DFT results

r²SCAN gives a neutral O vacancy in KV6Si8O24 (space group C2/m) a total magnetic moment difference (cell with one vacancy minus perfect cell) of 1.32 μ_B. r²SCAN gives orthorhombic RuLaH₅ (space group Immm, No. 71) a bulk elastic modulus of 73 GPa. r²SCAN gives Ca4PtGe3 (space group Imm2) a bulk elastic modulus of 53 GPa. r²SCAN predicts that monoclinic Pt₂Ti₃C₂ (space group P2/m, No. 10) has a ΔHf of -0.84 eV per atom. PBEsol predicts that the (100) surface of C15 HfW2 (space group Fd-3m) has a surface energy σ of 3.49 J m-2. r²SCAN predicts that 1T-tantalum carbosulfide has a rigidity modulus of 40 GPa and a Young's modulus of 97 GPa. r2SCAN+U gives trigonal Mo₂Cr₄O₉ (space group P3̄c1, No. 165) a site magnetic moment (max.) of 2.44 μ_B, a net magnetization of 0.00 T and an energy gain of the FM state over the most stable alternative spin configuration of -143 meV per magnetic atom. r²SCAN gives CaBeO2 (space group P3121) a bulk elastic modulus of 144 GPa. r²SCAN gives cubic TaAg₃S₄ (space group P4̄3m, No. 215) a r2SCAN-calculated ε_inf of 4.41. r²SCAN gives monoclinic Ti₃Ca₄O₁₀(102̄) (space group P2₁/c, No. 14) a surface energy σ of 1.05 J m-2. r2SCAN+U ΔSCF, scaled to measurement predicts that orthorhombic InBaI₃ (space group Pnma, No. 62) has a predicted lowest Ce³⁺ 4f → 5d excitation energy of 3.15 eV. r2SCAN+rVV10 predicts that Sm3Sc(HO2)(SeO4)4(OH)3·4H2O (space group P1) has a density ρ of 4.16 g/cc and an E_compound − E_competing phases of 26 meV atom⁻¹. r2SCAN+U gives triclinic Mo₇Ta₁₆CrO₄₈ (space group P1̄, No. 2) a bulk elastic modulus of 180 GPa. r2SCAN+rVV10 predicts that the (011) surface of Ga3Te2Se (space group Cm) has a surface energy σ of 0.50 J m-2. r²SCAN gives monoclinic Si₁₉C₂₁ (space group C2, No. 5) a density ρ of 3.23 g/cc and a cohesive energy of the solid of 6.42 eV per atom. r2SCAN+rVV10 gives Ga3Sb2As (space group Cmc21) a magnetic moment of 0.00 μB/atom.